First-principles data

Calculations on C on O's site next to Si on Zr's site in monoclinic ZrO2 (space group P21/c) (charge -1, spin 1/2, on the O site with 4 Zr at a mean 2.21 Å, about C1 symmetry, nucleus: Zr with 6 O at 2.07 to 2.31 Å and 1 C at 2.57 Å, 2.57 Å from the atom with the most spin) with PBEsol on HSE06 geometries (remark: this charge is never the stable one; the isotropic part lacks core polarization) yield a b(⁹¹Zr) (axial hf coupling, A∥ = a + 2b) of -2.20 MHz.
Calculations on a Sc$_{Hf}$ center in ZrHfO$_{4}$ (space group Pc) (polar orthorhombic phase, Hf and Zr in alternate (001) planes, charge 0, spin 1/2, about C1 symmetry, nucleus: Zr with 7 O at 2.02 to 2.27 Å, 2.27 Å from the atom with the most spin) with HSE06 (remark: a lower, rearranged state exists; the isotropic part lacks core polarization) yield a b(⁹¹Zr) (axial hf coupling, A∥ = a + 2b) of 0.26 MHz.
With PBEsol on HSE06 geometries, we obtain for a V$_{O}$ center in zircon-type ZrSiO$_{4}$ (charge +1, spin 1/2, about Cs symmetry, nucleus: Zr with 7 O at 2.08 to 2.23 Å, 3.13 Å from the atom with the most spin) (remark: this charge is never the stable one; the isotropic part lacks core polarization) a b(⁹¹Zr) (axial hf coupling, A∥ = a + 2b) of -3.02 MHz.